Simulation summary

- Ga-Zn-O in the amorphous phase (Ga:Zn at. ratio 1:5), Zn atom (bonded to 3 O; to 4 O without the defect; 2.50 Å from the defect) at interstitial H (charge -1; as a hydroxyl; nearest metals Zn at 2.2 Å, Zn at 2.3 Å, Zn at 2.3 Å, Zn at 2.4 Å and Zn at 2.5 Å): HSE06 on r2SCAN geometries (remark: such values missed their lab check; a learned potential made the glass; it may ionize in a larger cell; metals trap two of the electrons, and in HSE06 such forms are almost never as stable as charge +1) ⁶⁷Zn quadrupole coupling constant (C_Q) -18.0 MHz
- Ga-Zn-O in the amorphous phase (Ga:Zn at. ratio 1:2), Zn atom (neighbours O at 1.91, 1.97 and 2.03 Å; H at 1.66 Å; nearest metal Zn at 2.83 Å; 1.66 Å from the defect) at an O vacancy holding one H (charge +1; as H on metal; the missing O was bonded to 4 Zn; nearest metals Zn at 1.7 Å, Zn at 1.9 Å, Zn at 2.1 Å, Zn at 2.4 Å and Zn at 3.4 Å): r²SCAN (remark: such values missed their lab check; a learned potential made the glass; the sign means little, as η is near 1) ⁶⁷Zn quadrupole coupling constant (C_Q) 15.2 MHz, η_Q 0.97
- amorphous Ga-Zn oxide (Ga:Zn = 5:1), Zn atom (bonded to 5 O; to 4 O without the defect; 3.56 Å from the defect) at an O vacancy holding one H (charge +1; as H on metal; the missing O was bonded to 3 Ga; nearest metals Ga at 1.6 Å, Ga at 1.9 Å, Ga at 2.3 Å, Ga at 3.2 Å and Ga at 3.6 Å): HSE06 on r2SCAN geometries (remark: such values missed their lab check; a learned potential made the glass; includes a lasting rearrangement of the glass) ⁶⁷Zn quadrupole coupling constant (C_Q) 10.5 MHz
- In-Zn-O in the amorphous phase (In:Zn at. ratio 1:3), Zn atom (bonded to 4 O; 3.52 Å from the defect) at interstitial H (charge -1; as H on metal; nearest metals Zn at 1.6 Å, Zn at 1.7 Å, In at 3.0 Å, Zn at 3.0 Å and In at 3.1 Å): r²SCAN (remark: such values missed their lab check; a learned potential made the glass; the structure isn't a minimum in HSE06; usually not the lowest form at this charge; the sign means little, as η is near 1) ⁶⁷Zn quadrupole coupling constant (C_Q) -25.4 MHz, η_Q 0.95
- In-Zn-O in the amorphous phase (In:Zn at. ratio 1:5), Zn atom (bonded to 3 O; to 4 O without the defect; 1.75 Å from the defect) at an O vacancy (charge 0; the missing O was bonded to 1 In and 3 Zn; nearest metals Zn at 1.7 Å, In at 1.8 Å, Zn at 2.1 Å, Zn at 2.2 Å and Zn at 3.2 Å): HSE06 on r2SCAN geometries (remark: such values missed their lab check; a learned potential made the glass; includes a lasting rearrangement of the glass) ⁶⁷Zn quadrupole coupling constant (C_Q) -15.9 MHz
- Ga-Zn-O in the amorphous phase (Ga:Zn at. ratio 1:1), Zn atom (bonded to 4 O; to 3 O without the defect; 3.96 Å from the defect) at an O vacancy holding two H (charge +2; as one H on metal and a hydroxyl; the missing O was bonded to 2 Ga and 1 Zn; nearest metals Zn at 1.7 Å, Ga at 1.8 Å, Ga at 3.0 Å, Ga at 3.1 Å and Ga at 3.6 Å): HSE06 on r2SCAN geometries (remark: such values missed their lab check; a learned potential made the glass; includes a lasting rearrangement of the glass) ⁶⁷Zn quadrupole coupling constant (C_Q) -30.2 MHz
- In-Zn-O in the amorphous phase (In:Zn at. ratio 2:1), Zn atom (bonded to 4 O at 1.91 to 2.05 Å), defect-free, quenched sample 7: HSE06 on r2SCAN geometries (remark: such values missed their lab check; a learned potential made the glass) ⁶⁷Zn quadrupole coupling constant (C_Q) -14.0 MHz
- amorphous In-Ga-Zn oxide (In:Ga:Zn = 1:3:6), Zn atom (bonded to 4 O at 1.89 to 2.12 Å), defect-free, quenched sample 7: HSE06 on r2SCAN geometries (remark: such values missed their lab check; a learned potential made the glass) ⁶⁷Zn quadrupole coupling constant (C_Q) -23.1 MHz
- amorphous In-Ga-Zn oxide (In:Ga:Zn = 2:1:3), Zn atom (bonded to 4 O; 3.80 Å from the defect) at interstitial H (charge -1; as H on metal; nearest metals Zn at 1.6 Å, In at 1.9 Å, Zn at 2.4 Å, Zn at 2.5 Å and Ga at 2.9 Å): LAK on r2SCAN geometries (remark: such values missed their lab check; a learned potential made the glass; usually not the lowest form at this charge) ⁶⁷Zn quadrupole coupling constant (C_Q) -19.2 MHz
- In-Zn-O in the amorphous phase (In:Zn at. ratio 1:2), Zn atom (bonded to 4 O; 3.43 Å from the defect) at interstitial H (charge -1; as H on metal; nearest metals Zn at 1.9 Å, In at 1.9 Å, Zn at 1.9 Å, Zn at 3.2 Å and Zn at 3.2 Å): LAK on r2SCAN geometries (remark: such values missed their lab check; a learned potential made the glass; usually not the lowest form at this charge; includes a lasting rearrangement of the glass; the sign means little, as η is near 1) ⁶⁷Zn quadrupole coupling constant (C_Q) -10.6 MHz
- In-Zn-O in the amorphous phase (In:Zn at. ratio 1:1), Zn atom (bonded to 4 O at 1.88 to 1.97 Å), defect-free, quenched sample 7: HSE06 on r2SCAN geometries (remark: such values missed their lab check; a learned potential made the glass) ⁶⁷Zn quadrupole coupling constant (C_Q) 21.8 MHz
- amorphous InGaZnO4 (cooled at 270 K/ps), Zn atom (bonded to 4 O; 1.78 Å from the defect) at an O vacancy with one H 4.0 Å away (charge +1; as H on metal; the missing O was bonded to 1 In and 2 Zn; the metals nearest to the vacant site are Zn at 1.8 Å, In at 2.2 Å, Zn at 2.3 Å, In at 2.8 Å and Ga at 3.1 Å): HSE06 on r2SCAN geometries (remark: such values missed their lab check; a learned potential made the glass; includes a lasting rearrangement of the glass) ⁶⁷Zn quadrupole coupling constant (C_Q) -20.7 MHz
- a-In–Ga–Zn–O with cation ratio In:Ga:Zn = 3:1:1, Zn atom (bonded to 4 O; 2.57 Å from the defect) at an O vacancy (charge +2; the missing O was bonded to 2 In and 2 Zn; nearest metals In at 2.0 Å, In at 2.2 Å, Zn at 2.6 Å, Zn at 2.9 Å and Zn at 3.1 Å): r²SCAN (remark: such values missed their lab check; a learned potential made the glass; includes a lasting rearrangement of the glass) ⁶⁷Zn quadrupole coupling constant (C_Q) 27.7 MHz, η_Q 0.36
- amorphous In-Ga-Zn oxide (In:Ga:Zn = 1:1:2), Zn atom (bonded to 4 O at 1.87 to 2.01 Å), defect-free, quenched sample 7: HSE06 on r2SCAN geometries (remark: such values missed their lab check; a learned potential made the glass) ⁶⁷Zn quadrupole coupling constant (C_Q) -24.3 MHz